formula, case, functional, remark, lower limit on log10 of the uptake rate on the bare Si surface normalized to that on SiO2 at 400 °C, lower limit on log10 of the uptake rate on the bare Si surface normalized to that on SiO2 at 500 °C, lower limit on log10 of the uptake rate on the bare Si surface normalized to that on SiO2 at 600 °C, upper limit of log10 selectivity (ratio of uptake rates) for bare Si over SiO2 at 400 °C, upper limit of log10 selectivity (ratio of uptake rates) for bare Si over SiO2 at 500 °C, upper limit of log10 selectivity (ratio of uptake rates) for bare Si over SiO2 at 600 °C
clean silicon (100) with p(2×2) buckled dimers versus amorphous SiO2 with OH groups at a density of 4.1 nm⁻², "initial uptake of PH3 with no inhibitor, precursor at 10 Pa", transition-state theory on r2SCAN+rVV10 (no better than guessing on published processes), "this method missed its lab check on sticking probabilities; first steps on ideal surfaces, not a film's selectivity; one patch of a glass that a learned potential made; the limits are for a further step that takes 1 s or no time; the slab has a lower form; this approach missed its lab check on selectivity; uptake on bare Si may be too low", 17.4, 14.0, 10.9, 21.4, 19.8, 17.9